Calculated properties

When Ta₄N₃ [I4/mmm] is calculated with PET-OMat-S (machine-learned potential), the formation enthalpy is -0.95 eV atom⁻¹.
We ran PBEsol on Ti₂HfZn [I4/mmm] and found that its formation enthalpy is -0.09 eV atom⁻¹.
When Ag₂HgGeTeSSe₂ [P1] is calculated with PBEsol, the formation enthalpy is -0.15 eV atom⁻¹.
When WPtNi2 [I-4m2] is calculated with WC (remark: doubtful: it includes the strain energy of another functional's geometry), the formation enthalpy is -0.20 eV atom⁻¹.
When Y₃PdNiCuAl₃ [P6̄] is calculated with optB86b-vdW, the formation enthalpy is -0.68 eV atom⁻¹.
We ran PET-OMAD-S (machine-learned potential) on BaCd₂PtSi [I4mm] and found that its formation enthalpy is -0.45 eV atom⁻¹.
We ran r²SCAN+D3(BJ)-ATM on K3AuS2 [R-3c] (remark: doubtful: it includes the strain energy of another functional's geometry) and found that its formation enthalpy is -1.18 eV atom⁻¹.
We ran PET-OMat-S (machine-learned potential) on Ag₃TaSSe₃ [R3m] and found that its formation enthalpy is -0.47 eV atom⁻¹.